formula; space group; system; functional; result
SnCdS₂; P3m1; with the lattice vectors of SnHgS₂; r²SCAN; "average distance from each atom to its closest neighbor 2.820 angstrom; ⟨d_NN⟩ (Cd site, 10-fold coordination) 3.642 angstrom"
ScGa₃Se₂Te₄; R3m; with the lattice vectors of ScSb₃Se₂Te₄; r2SCAN+rVV10; "average distance from each atom to its closest neighbor 2.795 angstrom; ⟨d_NN⟩ (Ga site, 6-fold coordination) 2.860 angstrom"